In3 Te4 (Fd-3m), neutral Te-on-In antisite (6-fold site), supercell of 28 atoms | PBEsol | average DOS within approximately ±0.4 eV of the Fermi level 0.406 states/eV per atom
Hf2 Ir1 Si4 Ti1 (Pm), Zr atom occupying a Hf lattice site (site 1 of 2), 25% Zr doping | PBEsol | average DOS within approximately ±0.4 eV of the Fermi level 0.472 states/eV per atom
ordered Sn0.125Si0.375Ge0.5 (R3m), neutral Ge vacancy (site 2 of 4), supercell of 32 atoms | PBEsol (remark: doubtful) | average DOS within approximately ±0.4 eV of the Fermi level 0.186 states/eV per atom
ordered Ta0.5Nb0.5N (P3m1) | PBEsol | average DOS within approximately ±0.4 eV of the Fermi level 0.191 states/eV per atom